Computed values

Crystal, Symmetry, System, Functional, Remark, Result
Al6Cu2CoRu, No. 156, "neutral interstitial H atom, 30-atom supercell", PBEsol, -, density of states within about 0.4 eV of the Fermi energy 0.333 states/eV per atom
ordered TiVGe0.5Si0.5, No. 99, "neutral Ti vacancy (next to 1 Ge and 4 Si), 24-atom supercell", optB88-vdW, -, density of states within about 0.4 eV of the Fermi energy 0.762 states/eV per atom
NiBaGe, No. 62, -, r²SCAN+SOC, -, density of states within about 0.4 eV of the Fermi energy 0.571 states/eV per atom
Sr2Ag3InGa4, P-4m2, "neutral Sr vacancy, 30-atom cell", HSE06, -, density of states within about 0.4 eV of the Fermi energy 0.421 states/eV per atom
Fe3Co2Ni3, P4mm, "Mn substituting for Fe (site 1 of 3), 16.7% Mn", r²SCAN, -, density of states within about 0.4 eV of the Fermi energy 0.820 states/eV per atom; spin polarization near EF -64.23 %; net spin magnetization integrated over the cell 28.15 Bohr magnetons; maximum site-projected spin moment 3.216 Bohr magnetons
Sc2Hf3N4, P-3m1, "W substituting for Hf (3-fold site), 1 in 12", PBEsol, -, density of states within about 0.4 eV of the Fermi energy 0.295 states/eV per atom
Al6N4PSb, No. 8, "neutral Al vacancy (site 1 of 6), 24-atom supercell", mBEEF, -, density of states within about 0.4 eV of the Fermi energy 0.052 states/eV per atom
WNbC2, No. 44, -, HSE06, -, density of states within about 0.4 eV of the Fermi energy 0.429 states/eV per atom
Au2Pd6Zr, No. 12, -, r²SCAN+SOC, -, density of states within about 0.4 eV of the Fermi energy 0.509 states/eV per atom
GaPtSc, No. 157, "Ga-site Ge, 1 out of 9", r²SCAN, -, density of states within about 0.4 eV of the Fermi energy 0.512 states/eV per atom
Sn3WS5Se3, No. 8, -, r²SCAN-L, -, density of states within about 0.4 eV of the Fermi energy 0.405 states/eV per atom
GaIn5Te4Se2, No. 156, "In-site Pb (site 4 of 5), 1 out of 15", mBEEF, -, density of states within about 0.4 eV of the Fermi energy 0.406 states/eV per atom
Pd3MgCa2Sb4, No. 115, "neutral Sb vacancy (site 1 of 3), 30-atom supercell", PBEsol, -, density of states within about 0.4 eV of the Fermi energy 0.376 states/eV per atom
ZrFe4Si2, P42/mnm, -, HSE06, -, density of states within about 0.4 eV of the Fermi energy 0.368 states/eV per atom; spin polarization near EF -21.86 %; maximum site-projected spin moment 2.938 Bohr magnetons
D0c AlPt3, -, "Al-site vanadium, 1 out of 8", r²SCAN+SOC, -, density of states within about 0.4 eV of the Fermi energy 0.510 states/eV per atom
GaZnRh4Sc2, No. 123, "neutral Rh-on-Sc antisite (site 1 of 2), 32-atom supercell", MS-B86bl, -, density of states within about 0.4 eV of the Fermi energy 0.372 states/eV per atom
CoRuV6, No. 200, "Co-site Cu, 1 out of 4", HISS, -, density of states within about 0.4 eV of the Fermi energy 0.445 states/eV per atom
Ti4O5, No. 87, "Ti-site Sn, 1 out of 16", PBEsol, -, density of states within about 0.4 eV of the Fermi energy 0.455 states/eV per atom
PdBaP, No. 187, -, PBEsol, doubtful, density of states within about 0.4 eV of the Fermi energy 0.702 states/eV per atom
WTi2SiC4, P3m1, "Mo substituting for W, 1 in 4", MS-B86bl, -, density of states within about 0.4 eV of the Fermi energy 0.336 states/eV per atom
TiNb2Ge, Cmcm, -, LDA (VWN), -, density of states within about 0.4 eV of the Fermi energy 0.846 states/eV per atom
Pt3Si, C2/m, "Sn substituting for Si, 1 in 8", r²SCAN+SOC, -, density of states within about 0.4 eV of the Fermi energy 0.310 states/eV per atom
WTa2Ge6, No. 21, -, r²SCAN, -, density of states within about 0.4 eV of the Fermi energy 0.295 states/eV per atom
VAl2O5, No. 63, -, N12, -, density of states within about 0.4 eV of the Fermi energy 0.305 states/eV per atom; spin polarization near EF 98.15 %; maximum site-projected spin moment 0.947 Bohr magnetons